First-principles data

[Sr(C2H4O7P2)(H2O)5]2− in water, square antiprismatic, singlet, ligand bound by 1 alcohol OH and 2 phosphoryl O, protonated at coordinated alcohol O; ligand, in any protonation state: 1-hydroxyethane-1,1-diphosphonate
functional: B3LYP-D4/C-PCM with 12 explicit outer waters
mean Sr–O_phosphoryl distance: 2.604 Å
mean bond length from Sr to the ligand's alcohol OH: 2.628 Å
d_avg(Sr–OH₂): 2.667 Å
number of hydrogen bonds donated to outer-sphere water molecules: 5
number of H-bonds accepted from outer-shell waters: 14